r²SCAN + spin-orbit coupling run on Na8CeSi6O18 [R-3m], holes (remark: The holes are so heavy that they may hop rather than move in bands, which the calculation assumes) finished: peak thermoelectric power factor per relaxation time at 300 K = 6.9 ×10¹⁰ W/(m K² s), peak thermoelectric power factor per relaxation time at 600 K = 8.8 ×10¹⁰ W/(m K² s), peak thermoelectric power factor per relaxation time at 900 K = 8.7 ×10¹⁰ W/(m K² s)
r²SCAN+rVV10 run on monoclinic KF·4H2O [P21/c, monoclinic] (remark: without LO-TO splitting) finished: highest Γ-point phonon frequency = 3683 cm⁻¹
r2SCAN run on orthorhombic Na3NiH5 [Cmcm, orthorhombic] finished: vibrational Helmholtz free energy at 50 K = 111 meV per atom, vibrational Helmholtz free energy at 100 K = 109 meV per atom, vibrational Helmholtz free energy at 200 K = 99 meV per atom, vibrational Helmholtz free energy at 298 K = 83 meV per atom, vibrational Helmholtz free energy at 600 K = 2 meV per atom, vibrational Helmholtz free energy at 1000 K = -152 meV per atom
r²SCAN+U run on orthorhombic Ba4CoTaO8 [Cmmm, orthorhombic] finished: Co–O nearest-neighbor distance = 1.93 Å, Ta–O nearest-neighbor distance = 1.98 Å, Ba–O nearest-neighbor distance = 2.68 Å
r2SCAN run on trigonal InGeS3 [P-31m, trigonal] finished: Frohlich mass (hole) = 1.7 m0, Frohlich mass (electron) = 0.21 m0
r2SCAN run on orthorhombic Zn2BeO3 [Imm2, orthorhombic] (remark: signs depend on the cell's orientation) finished: second-order NLO tensor element d31 = 5.24 pm/V, second-order NLO tensor element d33 = 2.91 pm/V, second-order NLO tensor element d32 = -1.92 pm/V
r2SCAN run on tetragonal Zn2GeSiAs4 [I-4, tetragonal] finished: Zn c-axis RMS displacement at 298 K = 0.105 Å, Zn RMS displacement ⊥ c at 298 K = 0.103 Å, Ge c-axis RMS displacement at 298 K = 0.083 Å, Ge RMS displacement ⊥ c at 298 K = 0.086 Å, Si c-axis RMS displacement at 298 K = 0.083 Å, Si RMS displacement ⊥ c at 298 K = 0.085 Å
r²SCAN+rVV10 and r²SCAN run on Cd3BeTe4 [P-43m] finished: highest thickness-shear piezoelectric coupling K² = 0.1 %, max. e31,f (clamped film) = 0.06 C/m², energy harvesting figure of merit in the optimum orientation = 0 GPa